DFT results

HISS run on near-interface O vacancy with 2 N substituted for 2 O beside it, for amorphous HfO2 on amorphous SiO2, 0.3 Å into the amorphous HfO2 from interface 1 (remark: one site in one model; a metastable level in HSE06; involves a charge at which two N have bonded as N2 or its anion; the defect moves or rebonds away from this site; a nearby site is lower; a lower state of another sort isn't counted; includes a wider rearrangement of the stack; an unsure charge correction; the same calculation in HSE06 missed its lab check) finished: (+4/+3) charge transition level above the a-HfO2 VBM = 5.44 eV